When SrTcO3 in Pnma is calculated with r2SCAN, the crystallographic density Dx is 6.27 g/cm³, the formation energy ΔEcp relative to the most competing phases is -61 meV per atom and the energy of cohesion is 5.74 eV per atom. We ran r2SCAN+rVV10 on BaDy2O4 in No. 62 and found that its crystallographic density Dx is 8.13 g/cm³ and its formation energy ΔEcp relative to the most competing phases is -36 meV per atom. When DyCd2 in No. 191 is calculated with r2SCAN, the crystallographic density Dx is 8.93 g/cm³, the formation energy ΔEcp relative to the most competing phases is -30 meV per atom and the density of states at the Fermi level is 0.65 per eV per atom. When tetragonal PbTiO3 in P4mm is calculated with r2SCAN, the crystallographic density Dx is 7.60 g/cm³, the formation energy ΔEcp relative to the most competing phases is -27 meV per atom and the energy of cohesion is 5.75 eV per atom. Experimentally, PbTiO3 (P4mm) has a density of 7.82 g/cm³ (macedonite, tetragonal, natural mineral). We ran r2SCAN on HfMoN in No. 129 and found that its crystallographic density Dx is 12.15 g/cm³, its formation energy ΔEcp relative to the most competing phases is 35 meV per atom, its energy of cohesion is 6.87 eV per atom and its density of states at the Fermi level is 0.35 per eV per atom. We ran r2SCAN+rVV10 on Y3ZrO in P4/mmm and found that its crystallographic density Dx is 5.37 g/cm³, its formation energy ΔEcp relative to the most competing phases is 117 meV per atom, its energy of cohesion is 5.55 eV per atom and its density of states at the Fermi level is 0.73 per eV per atom. When In2BiP in No. 122 is calculated with HSE06+D3, the crystallographic density Dx is 6.52 g/cm³ and the formation energy ΔEcp relative to the most competing phases is 69 meV per atom. We ran r2SCAN on In3Se2S2 in No. 12 and found that its crystallographic density Dx is 5.60 g/cm³, its formation energy ΔEcp relative to the most competing phases is 54 meV per atom, its energy of cohesion is 3.26 eV per atom and its density of states at the Fermi level is 0.17 per eV per atom.